First-principles data

* Na3RhH4 in Cmcm: DFT (r2SCAN) ΔE_hull 7 meV/atom, cohesive energy 2.59 eV per atom, ρ_calc 2.75 g/cm³
* rhombohedral MgMn2(BO3)2 in R3: r²SCAN+U average Bader charge of Mg 1.76 e, average Bader charge of Mn 1.55 e, average Bader charge of B 2.41 e, average Bader charge of O -1.61 e
* tetragonal LaYAu2Bi4 in P4mm: r²SCAN+rVV10 La 5d PDOS at EF (states/eV/La atom) 0.29, La 4f PDOS at EF (states/eV/La atom) 0.14, Y 4d PDOS at EF (states/eV/Y atom) 0.30, Au 5d PDOS at EF (states/eV/Au atom) 0.060, Bi 6s PDOS at EF (states/eV/Bi atom) 0.028, Bi 6p PDOS at EF (states/eV/Bi atom) 0.41
* monoclinic Ca2N2I in C2/c: r²SCAN shifted to the HSE06 gap direct absorption edge (α = 10 μm⁻¹) 1.40 eV, photovoltaic efficiency limit of a 0.5 μm film from direct optical transitions 26.2 %